First-principles data

Compound	Symmetry	System	Theory	Remark	Result	measured
Fe2CuPdTe8	C2/m	-	PBEsol+SOC	-	density of states within about 0.4 eV of the Fermi level 0.710 states/eV per atom; largest spin moment on one atom 0.518 μB; largest orbital moment on one atom, in size 0.060 μB	-
monoclinic Pt2NiFe9Mn3	No. 8	-	GGA-PBEsol	doubtful	net magnetic moment 1.03 μB/atom	-
Ti4AuAsO2	P-6m2	-	MACE-MPA-0 (machine-learned potential)	doubtful: it relaxed to a cell whose proportions differ from the given one's by over 8%	lowest optical phonon at the zone centre (negative if imaginary) 56.35 cm⁻¹	-
monoclinic Sn3In3Ir4	No. 10	-	GGA-PBEsol	-	formation energy -0.17 eV/atom	-
Ta2WVSe8	P3m1	-	PBEsol+DMFT	-	largest lasting moment of a d shell in the paramagnet 0.672 μB; largest instantaneous moment of a d shell 1.906 μB; mass enhancement of the quasiparticles 1.268	-
C10H6O6	C2/c	at 1.5 GPa	rVV10	without LO-TO splitting	highest zone-center phonon frequency 3236 cm-1	-
SiCl4	I-43m	at 1 GPa	TASK	-	onset of strong absorption (10 per μm) 8.277 eV; reflectance at 589 nm 4.707 %; refractive index at 589 nm 1.554; extinction coefficient at 589 nm 0.000; refractive index at 193 nm 1.719; extinction coefficient at 193 nm 0.000	-
trigonal Zr2HfS4Se2	No. 164	-	GGA-PBEsol	-	mean electron effective mass 0.53 m_e	-
monoclinic BiPbIn	No. 8	-	GGA-PBEsol	-	density 9.851 g/cm³; mean distance to the nearest neighbour 3.137 Å; lattice constant a 6.707 Å; lattice constant b 6.268 Å; lattice constant c 8.686 Å; β of the conventional cell 101.3 °	-
rhombohedral Rh6Hf7	No. 166	-	MACE-MPA-0 (machine-learned potential)	without LO-TO splitting	highest zone-center phonon frequency 225 cm-1	-
monoclinic AgCNS	No. 15	(100) biaxial strain, ε = -1%	r²SCAN	-	mean electron effective mass 0.73 m_e	-
trigonal ordered As2Se0.5S0.5	No. 164	-	DFT-LDA	doubtful: it includes the strain energy of another functional's geometry	formation energy -0.07 eV/atom	-
cubic calcium difluoride	-	(110) biaxial strain, ε = +1.5%	r²SCAN	-	mean electron effective mass 0.56 m_e	-
orthorhombic PbO2 (plumbic oxide)	No. 62	(010) biaxial strain, ε = +0.75%	HSE	doubtful	calculated band gap 0.45 eV	unstrained PbO2 (β, P42/mnm): optical gap = 1.7 eV
tetragonal Ag4Pd4Mg	No. 139	(110) biaxial strain, ε = -1.5%	r²SCAN	-	volume 15.9 Å³/atom	-
rhombohedral Al4ZnAs4Se	No. 160	-	r2SCAN0	-	calculated band gap 3.07 eV	-
A15 SnV3	-	-	DFT-LDA	-	density of states within about 0.2 eV of the Fermi level 1.678 states/eV per atom	-
Pb5CdS3Te3	P3m1	-	r²SCAN	-	lattice constant a 4.365 Å; lattice constant c 21.37 Å; density 7.662 g/cm³; mean distance to the nearest neighbour 3.057 Å	-
trigonal Sn6CuAu3Ni2	No. 163	-	r²SCAN	-	volume 19.9 Å³/atom	-
tetragonal Nb2TaSr4LiO12	No. 139	-	DFT-LDA	doubtful: it includes the strain energy of another functional's geometry	formation energy -3.18 eV/atom	-
C8H4N2S2	P21/c	at 6 GPa	HSE06+D3	-	lattice constant a 3.473 Å; lattice constant b 15.72 Å; lattice constant c 6.365 Å; density 2.114 g/cm³; mean distance to the nearest neighbour 1.257 Å; shortest distance from H to its first shell of neighbours 1.077 Å	-
monoclinic C26H16Te2	No. 13	-	r2SCAN+D4	-	formation energy 0.04 eV/atom	-
monoclinic Al3Cu2CoTaScLi	No. 6	(001) biaxial strain, ε = +1.6%	r²SCAN	-	volume 15.3 Å³/atom	-
tetragonal Bi2NiSc	No. 129	-	PET-OMat-S (machine-learned potential)	without LO-TO splitting	highest zone-center phonon frequency 160 cm-1	-